Simulation summary

## KLaHf2O6 (Amm2, #38)
DFT (r2SCAN) results
heat of formation: -3.65 eV per atom